First-principles data

rev-vdW-DF2 gives TiBr4 adsorbed on Si-terminated C54-TiSi2(111) precovered with 8.8 Br per nm² (1.36 nm² cell) (remark: the surface itself rearranges; it may split as it lands; the layer has a lower arrangement that the search missed; the search may have missed a lower arrangement of the layer; may include a further rebuilding of the surface; the layer is metastable) a longest Ti-Br bond length in the adsorbate of 2.34 angstrom.